Computed values

When the intermediate in the aqueous cleavage of the Si-Br bond of Si(SiH3)3-Br (a cluster model of silicon after a halogen's etch) by F⁻ (6 further explicit waters, etchant at 1 mol/L, associative path; at this point: adduct) is calculated with ωB97M-V/SMD//B3LYP-D4, the Si-Br WBO (bond to leaving group) is 0.26, the intrinsic atomic orbital (IAO) charge on the Si center is 0.43 e, the IAO charge q(Br) of the leaving atom is -0.69 e and the Si–F Wiberg index for the newly created bond is 0.45.